compound; symmetry; functional; volume [Å³ per atom]
LaMg4Al2; P4_2/mnm, #136; r2SCAN; 24
ZnIn2SnSb4; Pc, #7; r2SCAN+rVV10; 33